First-principles data

half-Heusler HoAuSn(110) covered by cubic SiGe(110) by r²SCAN+rVV10 with HSE06 band edges (remark: 4f levels left out) -> valence band offset ΔE$_v$ (positive if lower in HoAuSn) -0.0608 eV, conduction band offset ΔE$_c$ (positive if lower in HoAuSn) 0.907 eV